Simulation summary

## RuRh4 (space group R-3m), (0001) surface, sites: 2
the study of adsorption in the RPA (on RPBE's orbitals and structures) results
energy of CO on one atom less that at its best other site, in the RPA: -0.20 eV

## (0001) Ti2W2C3 surface (space group R-3m), sites: 2
the study of adsorption in the RPA (on RPBE's orbitals and structures) results
energy of CO on one atom less that at its best other site, in the RPA: -0.17 eV

## (110) TiMoAs2 surface (space group Pmc21), sites: 2
the study of adsorption in the RPA (on RPBE's orbitals and structures) results
energy of CO on one atom less that at its best other site, in the RPA: -0.11 eV

## (001) HfNbSb surface (space group I4/mmm)
the study of adsorption in the RPA (on RPBE's orbitals and structures) results
energy of CO on one atom less that at its best other site, in the RPA: -0.44 eV

## (001) Y4Pt3Ga surface (space group Pmm2)
the study of adsorption in the RPA (on RPBE's orbitals and structures) results
energy of CO on one atom less that at its best other site, in the RPA: -0.02 eV
energy of H on one atom less that at its best other site, in the RPA: 0.19 eV

## LuRu3B2 (space group P6/mmm), (10-10) surface
the study of adsorption in the RPA (on RPBE's orbitals and structures) results
energy of CO on one atom less that at its best other site, in the RPA: 0.10 eV

## (001) HfCuGeAs surface (space group P4/nmm)
the study of adsorption in the RPA (on RPBE's orbitals and structures) results
energy of CO on one atom less that at its best other site, in the RPA: -0.54 eV

## (110) B2 TiRu surface
the study of adsorption in the RPA (on RPBE's orbitals and structures) results
energy of CO on one atom less that at its best other site, in the RPA: -0.37 eV

## (100) Pd8Ge2As surface (space group C2/m)
the study of adsorption in the RPA (on RPBE's orbitals and structures) results
energy of CO on one atom less that at its best other site, in the RPA: 0.06 eV
energy of H on one atom less that at its best other site, in the RPA: 0.30 eV

## (101) MgIrGa surface (space group I212121)
the study of adsorption in the RPA (on RPBE's orbitals and structures) results
energy of CO on one atom less that at its best other site, in the RPA: 0.38 eV

## (110) CsCl-type MgRh surface
the study of adsorption in the RPA (on RPBE's orbitals and structures) results
energy of CO on one atom less that at its best other site, in the RPA: -0.10 eV

## Ru2BeSi (space group Fm-3m), (110) surface
the study of adsorption in the RPA (on RPBE's orbitals and structures) results
energy of CO on one atom less that at its best other site, in the RPA: -0.14 eV